Simulation summary

* Al₄BaAs₂O₁₂ [#87]: r2SCAN pressure derivative of the band gap 54.2 meV/GPa, computed volume deformation potential of the band gap aV -9.63 eV, computed logarithmic volume derivative of the minimum direct bandgap -9.63 eV, B 178 GPa
* BaSrBiSbO6 [P-1]: r2SCAN pressure derivative of the band gap 16.6 meV/GPa, computed volume deformation potential of the band gap aV -2.20 eV, B 133 GPa
* MnVO₅P [#2]: r2SCAN+U pressure derivative of the band gap -12.1 meV/GPa, computed volume deformation potential of the band gap aV 1.01 eV, computed logarithmic volume derivative of the minimum direct bandgap 1.59 eV, d ln M/d ln V 0.08, B 83.6 GPa
* YKGeS₄ [#4]: r2SCAN+rVV10 pressure derivative of the band gap -56.8 meV/GPa, computed volume deformation potential of the band gap aV 1.60 eV, computed logarithmic volume derivative of the minimum direct bandgap 0.26 eV, B 28.1 GPa
* LiBr·H2O [Cmcm]: r2SCAN pressure derivative of the band gap 142 meV/GPa, computed volume deformation potential of the band gap aV -3.64 eV, computed logarithmic volume derivative of the minimum direct bandgap -3.84 eV, B 25.6 GPa
* C₁₂H₁₂Br₃N₂Sb [#2]: r2SCAN+rVV10 pressure derivative of the band gap -250 meV/GPa, computed volume deformation potential of the band gap aV 2.76 eV, computed logarithmic volume derivative of the minimum direct bandgap 2.76 eV, B 11.1 GPa
* CuC10N2H6I4Br2 [P-1]: r2SCAN+rVV10 pressure derivative of the band gap -6.1 meV/GPa, computed volume deformation potential of the band gap aV 0.07 eV, computed logarithmic volume derivative of the minimum direct bandgap 1.83 eV, B 11.2 GPa
* Al₅La₃O₁₂ garnet: r2SCAN pressure derivative of the band gap -1.2 meV/GPa, computed volume deformation potential of the band gap aV 0.21 eV, computed logarithmic volume derivative of the minimum direct bandgap 0.21 eV, B 172 GPa
* alpha-AlLi₅O₄: r2SCAN pressure derivative of the band gap 63.5 meV/GPa, computed volume deformation potential of the band gap aV -5.63 eV, computed logarithmic volume derivative of the minimum direct bandgap -5.75 eV, B 88.7 GPa
* ScAgCaTe₃ [#11]: r2SCAN+rVV10 pressure derivative of the band gap -44.8 meV/GPa, computed volume deformation potential of the band gap aV 1.96 eV, computed logarithmic volume derivative of the minimum direct bandgap 1.38 eV, B 43.8 GPa
* CrFeLaCaO₆ [#7]: r2SCAN+U pressure derivative of the band gap -2.9 meV/GPa, computed volume deformation potential of the band gap aV 0.54 eV, computed logarithmic volume derivative of the minimum direct bandgap 0.57 eV, d ln M/d ln V 0.20, B 186 GPa
* Zn3GaB6PO12 [R3m]: r2SCAN pressure derivative of the band gap 39.7 meV/GPa, computed volume deformation potential of the band gap aV -7.87 eV, computed logarithmic volume derivative of the minimum direct bandgap -7.87 eV, B 198 GPa